AcMnN2 [No. 5] by r²SCAN -> ΔE for N2 release 3.29 eV per molecule, weight fraction released as N2 in the first step 4.5 %